DFT results

When the recoil ejection of SiH from the surface of (100)-oriented Si slab with a 2×1 reconstruction and every dimer atom singly terminated by H (kick 25° from the outward normal at a random open azimuth to the group SiH as a whole, which has 3 Si-Si bonds to the surface and whose Si lies 1.39 Å below the highest atom, 1.18 nm² cell at 0 K, one trajectory after a recoil of 9.44 eV) is calculated with r²SCAN molecular dynamics, the m(SiH) within the atomic spheres at t = 8.13 fs is 0.00 μB, the m(SiH) within the atomic spheres at t = 15.65 fs is 0.00 μB, the m(SiH) within the atomic spheres at t = 26.82 fs is 0.00 μB, the m(SiH) within the atomic spheres at t = 39.85 fs is 0.00 μB, the m(SiH) within the atomic spheres at t = 60.15 fs is 0.14 μB and the m(SiH) within the atomic spheres at t = 88.4 fs is 0.22 μB.